Crystal & Space group & System & Theory & Remark & Relative change in the (0001) interplanar spacing [%] \\
\hline
EuMnO$_2$ & R$\bar{3}$m, No. 166 & -1% (0001) biaxial strain & DFT-PBE & not the ground state & 0.916 \\
FeTaS$_4$ & P$\bar{6}$m2, No. 187 & +1.5% (0001) biaxial strain & rev-vdW-DF2 & - & -0.803 \\
Nb$_3$Br$_8$ & R$\bar{3}$m, No. 166 & -1% (0001) biaxial strain & PBE+D3(BJ) & - & 0.519 \\
La$_2$ScAlO$_6$ & R$\bar{3}$, No. 148 & -0.8% (0001) biaxial strain & DFT-PBE & - & 0.543 \\
SnSi$_7$C$_8$ & P3m1, No. 156 & -1.6% (0001) biaxial strain & DFT-r2SCAN & - & 0.324 \\
HfSiO4 & P-6m2 & -4.5% biaxial strain in the (0001) plane & DFT-PBEsol & - & 5.377 \\
Ni2Ti2N3F3 & R3 & -2% biaxial strain in the (0001) plane & DFT-PBE & - & 1.657 \\
TiTaN$_2$ & P3m1, No. 156 & +0.8% (0001) biaxial strain & DFT-r2SCAN & - & -0.792 \\